Computed values

reaction Ru(PhEt)(chd)* + O* → Ru(cyclo[C(CH2CH2)CHCHCHCHCH])(chd)* + OH* on Ru(10-15), PhEt: ethylbenzene, chd: 1,3-cyclohexadiene by RPBE//rev-vdW-DF2 (remark: this method puts whole depositions too far uphill; a bond is so stretched that an adsorbate may be little more than its pieces) => reaction energy relative to isolated adsorbed species, without coadsorbate interactions 0.75 eV